1. the gas-phase dissociative ionization e⁻ + ZrCl2I → ZrClI⁺ + Cl + 2 e⁻: CCSD(T)//ωB97X-D3(BJ) (remark: not checked against measurements) thermochemical threshold at 0 K 12.36 eV
2. wurtzite Al0.75Sc0.25N with Be on 6.25% of the cation sites and compensating vacancies on 2.08% of the N sites, stress-free, one quasi-random Al33Sc12Be3N47 cell: r2SCAN (remark: the same calculation in HSE06 missed its lab check) computed band gap E$_{g}$ (counting any defect levels) 2.7 eV
3. clean Ti(0001) surface, surface Ti atom (bonded to 12 Ti; 2.2 Å below the surface's top heavy atom; one of 16 alike): RPBE ΔSCF on r²SCAN+rVV10 geometries (remark: its lab check passed, but had no case like this) E$_{B}$(Ti 2p3/2) (E$_{F}$ = 0, calibrated to one experimental line) 453.69 eV, titanium 2p3/2 core-electron binding energy shift (ΔCEBE) from the same level in the substrate -0.05 eV
4. hydrogenated amorphous silicon carbide (a-SiC:H, 42 at.% H, Si$_{40}$C$_{44}$H$_{60}$ cell), one He atom, at one supercell's bottleneck, with a closest He–H contact of 2.04 Å and its centre 1.22 Å from the nearest atom of the empty host: PBE0-D3(BJ) on r²SCAN+rVV10 geometries (remark: not checked against measurements; the glass is a bond-switching model) activation energy of permeability (peak of the lowest-barrier path across the glass, gas-phase reference) 0.24 eV, E$_{TS}$ − E$_{min}$ for diffusion (TS: highest point of the easiest path through the glass, min: lowest-energy site) 0.28 eV